DFT results

Calculations on the (110) surface of Ba5CrN5 (C2/m) (ending in N over Ba and Ba, from the bulk band edges) with hybrid DFT (HSE06) yield an electron affinity of 1.86 eV.
Calculations on the (100) face of ZnB₂O₄ (No. 15) (B termination above 2 O, from the bulk band edges) with DFT (r2SCAN) yield an electron affinity of 1.82 eV.